Ag$_2$MgPd$_3$ (space group P$\bar{3}$m1) by PBEsol → calculated band gap 0.0 eV
CaPbSe$_2$ (space group R$\bar{3}$m) by PET-OMat-S (machine-learned potential) → shear modulus (Hill average) 28.65 GPa, Young's modulus (Hill average) 71.67 GPa, elastic constant C11 80.26 GPa, elastic constant C12 25.64 GPa, elastic constant C13 34.66 GPa, elastic constant C33 81.31 GPa
Ga$_2$InP$_2$Sb (space group Imm2) by PET-OMAD-S (machine-learned potential) → volume 24 Å³/atom
AgAuScY (space group P4mm) by PBEsol → resistivity times mean free path, ρλ (mean over directions) 12.78 10⁻¹⁶ Ω m², resistivity times mean free path, ρλ (in the basal plane) 11.01 10⁻¹⁶ Ω m², resistivity times mean free path, ρλ (along c) 18.83 10⁻¹⁶ Ω m², Poisson's ratio (Hill average) 0.329, longitudinal speed of sound in a polycrystal 4.025 km/s, transverse speed of sound in a polycrystal 2.033 km/s
AsBiSe (space group C2/m), at 1 GPa by r2SCAN+D3(BJ) → lowest optical phonon at the zone centre (negative if imaginary) -35.52 cm⁻¹
Pb$_3$SeTe$_3$Zn (space group Cm) by r2SCAN → electron effective mass 0.24 m_e
BFe (space group P$\bar{6}$m2), +2.25% biaxial strain in the (11-20) plane by PET-OMAD-S (machine-learned potential) → energy relative to the unstrained cell 11.86 meV/atom, mean in-plane stress, positive in tension 11.11 GPa
AuGeTe$_4$ (space group C2/m), -2.4% biaxial strain in the (010) plane by r2SCAN (remark: without LO-TO splitting) → highest zone-center phonon 154 cm-1